Calculated properties

According to PBEsol, Sb<sub>2</sub>AsSe [C2/m, monoclinic] (remark: doubtful: the cells may differ in a second way, such as a distortion that only some of them made, so their differences needn't come from the stated change) has an a of 6.743 Å, a b of 4.191 Å and a cell parameter along the c axis of 7.459 Å.